Calculations on B12C2Si (space group Cm) with r2SCAN meta-GGA yield an elastic shear modulus of 166 GPa and an E-modulus of 403 GPa. With r2SCAN meta-GGA, we obtain for InNO4Sr (space group P-1) an E_hull (compound itself excluded from the hull) of 86 meV atom⁻¹ and a cohesive energy (E_coh) of 4.56 eV per atom.